We ran DFT-HSE06 on RuPb₂ (I4/mcm, #140) (at p = 1.5 GPa) (remark: without LO-TO splitting) and found that its maximum zone-center phonon frequency (no LO-TO splitting) is 194 1/cm. When CsRb2Ir3O6 (Cm) is calculated with MACE-MPA-0 (machine-learned potential) (remark: without LO-TO splitting), the maximum zone-center phonon frequency (no LO-TO splitting) is 459 1/cm. When NbTiCN (R3m, #160) is calculated with DFT-HSE06 (remark: without LO-TO splitting), the maximum zone-center phonon frequency (no LO-TO splitting) is 685 1/cm. When LaAu₂Si₂ (I4/mmm, #139) is calculated with MACE-MPA-0 (machine-learned potential) (remark: without LO-TO splitting), the maximum zone-center phonon frequency (no LO-TO splitting) is 414 1/cm. We ran DFT-r2SCAN on IrPS (P2₁3, #198) (+3.6% [001] uniaxial strain) (remark: without LO-TO splitting) and found that its maximum zone-center phonon frequency (no LO-TO splitting) is 465 1/cm. We ran DFT-PBEsol on CdGePSb (I2₁2₁2₁, #24) (remark: without LO-TO splitting) and found that its maximum zone-center phonon frequency (no LO-TO splitting) is 326 1/cm. We ran DFT-HSE06 on diantimony pentasulfide (C2/c, #15) (remark: without LO-TO splitting) and found that its maximum zone-center phonon frequency (no LO-TO splitting) is 373 1/cm. We ran DFT-r2SCAN on hexagonal Ni₃Sn (-1.2% [11̄00] uniaxial strain) (remark: without LO-TO splitting) and found that its maximum zone-center phonon frequency (no LO-TO splitting) is 270 1/cm. We ran optB88-vdW on Ta₂CrRu (P4/mmm, #123) (remark: without LO-TO splitting) and found that its maximum zone-center phonon frequency (no LO-TO splitting) is 285 1/cm. We ran DFT-r2SCAN on vanadium monoselenide (P6̄m2, #187) (remark: without LO-TO splitting) and found that its maximum zone-center phonon frequency (no LO-TO splitting) is 302 1/cm. We ran DFT-HSE06 on sodium tetraiodoaluminate (I4̄, #82) (remark: without LO-TO splitting) and found that its maximum zone-center phonon frequency (no LO-TO splitting) is 339 1/cm. When Ga₃AlAsSb₃ (P3m1, #156) (-3% [112̄0] uniaxial strain) is calculated with DFT-r2SCAN (remark: without LO-TO splitting), the maximum zone-center phonon frequency (no LO-TO splitting) is 337 1/cm.